DFT results

α-cristobalite SiO2(101) with 4.9 single silanols per nm², ordered monolayer of the silanetriol C11H24O3Si (O-H* + R-Si(OH)3 → O-Si(OH)2R* + H2O, R = undec-10-enyl), 2.45 molecules per nm², 1 per cell | rev-vdW-DF2 (remark: not checked against measurements; the silanes aren't cross-linked) | per-molecule reaction energy ΔE_r (from the uncoated surface and gaseous reactant, ΔE_r < 0 favorable): -1.56 eV | grafting energy per unit area from the vapour onto the ungrafted surface (negative = favourable): -3.8 eV/nm²